Calculated properties

clean C54-TiSi2(001) slab, surface Ti atom (bonded to 8 Si, and to C and Co of the adsorbate; level with the adsorbate-free surface's top heavy atom) beside reacted CoCp(CO)2 (split into C5H5Co (on Si and Ti), CO (on Ti) and CO (on Si and Ti)), coverage 0.64 per nm² | r2SCAN on r2SCAN+rVV10 geometries (remark: the thin slab distorts; the surface is metastable, as it has a lower form; other products may be lower) | Bader charge on Ti in the ground state: 1.32 e | Q_Bader of Ti (final state, incl. core-hole charge): 0.92 e
clean anatase-TiO2(101) slab, surface Ti atom (bonded to 5 O, and to N of the adsorbate; 0.8 Å below the adsorbate-free surface's top heavy atom; one of 2 alike) beside the adsorbed product of the step Hf(NMe2)4 → Hf(NMe2)3* + NMe2*, coverage 0.86 per nm² | r2SCAN on r2SCAN+rVV10 geometries (remark: the product may have lower forms) | Bader charge on Ti in the ground state: 2.26 e
TiN(100) (clean surface), surface Ti atom (bonded to 5 N, and to N of the adsorbate; 0.1 Å below the adsorbate-free surface's top heavy atom; one of 2 alike) beside the adsorbed product of the step Hf(NEtMe)4 → Hf(NEtMe)3* + NEtMe*, coverage 0.86 per nm² | r2SCAN on r2SCAN+rVV10 geometries (remark: the product may have lower forms) | Bader charge on Ti in the ground state: 1.77 e | Q_Bader of Ti (final state, incl. core-hole charge): 1.39 e | full span of initial-state Ti 2p3/2 XPS shifts within the set of like atoms (highest − lowest): 0.07 eV